DFT results

Formula	Symmetry	Theory	Remark	Largest atomic spin magnetic moment [Bohr magnetons]
Ca2FeLaO6	No. 148	r2SCAN+rVV10	not the ground state	2.553